[r2SCAN] Ag2BS4Sr [I-42m]: volume per atom = 19.5 Å^3/atom
[r2SCAN+rVV10] Ba2Pd2Sb [C2/c]: reflectance at a wavelength of 450 nm = 41 %, reflectance at a wavelength of 550 nm = 41 %, reflectance at a wavelength of 633 nm = 44 %, reflectance at a wavelength of 650 nm = 44 %
[r2SCAN] Y4MnS7 [Cm]: mean local plus induced spin moment per Mn atom = 5 Bohr magnetons
[r2SCAN] AuP2Sn3 [I4/mmm], 119Sn Mössbauer effect: site-averaged isomer shift δIS (CaSnO3 or SnO2 reference) = 2.39 mm/s